First-principles data

sodium ruthenium oxide NaRuO₂ (Fd3̄m, #227), double counting: following, bands: r2scan, kelvin: 600 / r2SCAN+DMFT at 600 K, paramagnetic, with an assumed rate for phonons / paramagnet's resistivity at 600 K by DMFT 1142 μΩ cm
manganese antimony nitride (P4̄m2, #115), j: 1.2, double counting: fixed, bands: r2scan, kelvin: 600 / r2SCAN+DMFT at 600 K with J = 1.2 eV and a fixed double counting, paramagnetic, with an assumed rate for phonons / paramagnet's resistivity at 600 K by DMFT 3341 μΩ cm